Computed values

DFT-r2SCAN predicts that H-segregated Mo(110)/TiN(001) coincidence interface (most stable interstitial site, one solute atom per 0.84 nm², matched at 12:10 surface cells, rotated by 26.2°, TiN strained by -1.9% and -4.1%) (remark: not checked against measurements; an idealized interface, with no sites tried inside the TiN) has an E$_{seg}$ relative to an interstitial site in bulk Mo (negative if bound) of -0.94 eV.

RPBE predicts that C at the Σ13 (431)[-111] symmetric tilt grain boundary in bcc Mo (one solute atom per 1.01 nm²) (remark: the same calculation in r2SCAN missed its lab check) has an E$_{seg}$ at the most stable segregation site, relative to an interstitial site in bulk Mo (negative if bound) of -1.56 eV.

DFT-r2SCAN predicts that H at the coincidence interface of Mo(110) with O-terminated α-quartz SiO2(0001) (one solute atom per 1.19 nm², matched at 17:6 surface cells, rotated by 4.7°, SiO2 strained by -0.9% and -4.3%) (remark: not checked against measurements; an idealized interface, with no sites tried inside the SiO2; the partner has distorted) has an E$_{seg}$ at the most stable segregation site, relative to an interstitial site in bulk Mo (negative if bound) of -1.08 eV.

DFT-r2SCAN gives H at the Mo/α-Al$_2$O$_3$ coincidence phase boundary, (110) plane of Mo against the Al-terminated (0001) plane of α-Al$_2$O$_3$ (one solute atom per 0.77 nm², matched at 11:4 surface cells, rotated by 7.1°, Al2O3 strained by 2.4% and -3.9%) (remark: not checked against measurements; an idealized interface, with no sites tried inside the Al2O3; the cell's two interfaces act on each other across the thin layer) an E$_{seg}$ at the most stable segregation site, relative to an interstitial site in bulk Mo (negative if bound) of -1.23 eV.

DFT-r2SCAN predicts that N at the Mo(110)/Ti(0001) coincidence interface (one solute atom per 1.05 nm², matched at 15:14 surface cells, rotated by 0.4°, Ti strained by 1.4% and -0.6%) (remark: not checked against measurements; an idealized interface, with no sites tried inside the Ti; the partner has distorted) has an E$_{seg}$ at the most stable segregation site, relative to an interstitial site in bulk Mo (negative if bound) of -3.91 eV.

DFT-r2SCAN gives O at the coincidence-site interface formed by Mo(110) and wurtzite-type AlN(000$\bar{1}$) with N termination (substituting on the most compressed Mo site, one solute atom per 0.84 nm², matched at 6:5 surface cells, rotated by 19.5°, AlN strained by 1.4% and -0.6%) (remark: not checked against measurements; an idealized interface, with no sites tried inside the AlN; a lower, rearranged form isn't counted; the solute relaxes over 1 Å off that site) an E$_{seg}$ relative to an interstitial site in bulk Mo (negative if bound) of -1.91 eV.